Computed values

ReTl2Cl2F4 (space group C2/m, #12) | r2SCAN+rVV10 | absolute local spin moment on Re including SOC: 1.38 Bohr magnetons
Sn5Co2La4 (space group C2/m, #12) | r2SCAN meta-GGA | absolute local spin moment on Co including SOC: 1.67 Bohr magnetons
In2Ti5Hf (space group I4/mmm, #139) | r2SCAN meta-GGA | absolute local spin moment on Hf including SOC: 0.42 Bohr magnetons
Ra2GdNpO6 (space group Fm-3m) | r2SCAN+U | absolute local spin moment on Gd including SOC: 6.80 Bohr magnetons | absolute local spin moment on Np including SOC: 1.72 Bohr magnetons | total ms (with SOC): 8.86 μB per formula unit
VWO4 (space group Pbcn) | r2SCAN+U | absolute local spin moment on V including SOC: 1.54 Bohr magnetons | absolute local spin moment on W including SOC: 0.50 Bohr magnetons | total ms (with SOC): 2.97 μB per formula unit
PuPb4Te5 (space group I4/mmm, #139) | r2SCAN+rVV10 | absolute local spin moment on Pu including SOC: 5.19 Bohr magnetons | total ms (with SOC): 5.56 μB per formula unit
CuPtNi (space group I4mm, #107) | r2SCAN meta-GGA | absolute local spin moment on Ni including SOC: 0.75 Bohr magnetons | absolute local spin moment on Pt including SOC: 0.19 Bohr magnetons | total ms (with SOC): 0.91 μB per formula unit
NpKGeBr6 (space group P-31c, #163) | r2SCAN+rVV10 | absolute local spin moment on Np including SOC: 3.62 Bohr magnetons | total ms (with SOC): 3.88 μB per formula unit
GaPtCoTi (space group F-43m, #216) | r2SCAN meta-GGA | absolute local spin moment on Co including SOC: 1.71 Bohr magnetons | absolute local spin moment on Pt including SOC: 0.18 Bohr magnetons | total ms (with SOC): 1.99 μB per formula unit
NaCmTe2 (space group R-3m, #166) | r2SCAN+rVV10 | abs(ms) on Cm (SOC): 6.68 Bohr magnetons
Sn4FeMn (space group I4/mcm, #140) | r2SCAN meta-GGA | absolute local spin moment on Mn including SOC: 3.82 Bohr magnetons | absolute local spin moment on Fe including SOC: 2.38 Bohr magnetons
MoWPuNaO8 (space group I-4, #82) | r2SCAN+U | absolute local spin moment on Pu including SOC: 4.29 Bohr magnetons | total ms (with SOC): 4.84 μB per formula unit
Sn2MnS4 (space group Cmmm, #65) | r2SCAN meta-GGA | absolute local spin moment on Mn including SOC: 4.18 Bohr magnetons
PtCa3NaO6 (space group R-3c, #167) | r2SCAN meta-GGA | absolute local spin moment on Pt including SOC: 0.25 Bohr magnetons | total ms (with SOC): 0.76 μB per formula unit
PbAgF4 (space group I4/mcm, #140) | r2SCAN meta-GGA | absolute local spin moment on Ag including SOC: 0.55 Bohr magnetons
Ir12NiMn3 (space group P4/mmm, #123) | r2SCAN meta-GGA | absolute local spin moment on Mn including SOC: 3.37 Bohr magnetons | absolute local spin moment on Ni including SOC: 0.86 Bohr magnetons | total ms (with SOC): 0.61 μB per formula unit